Simulation summary

AlCuSTe (I212121, orthorhombic) | r2SCAN+rVV10 | average volume per atom: 22.3 Å3/atom
SbSc2Sn (R-3m, rhombohedral) | r2SCAN meta-GGA | average volume per atom: 25.5 Å3/atom